- Ba2Sr(BO3)2 (C2/m): r²SCAN calculated VBM–CBM gap 4.24 eV
- melilite-type Ba<sub>2</sub>MgSi<sub>2</sub>O<sub>7</sub>: HSE calculated VBM–CBM gap 6.27 eV [experiment: Ba2MgSi2O7 (phase not stated): band gap 7.44 eV (approximate, host of Eu-doped phosphor, photoluminescence excitation)]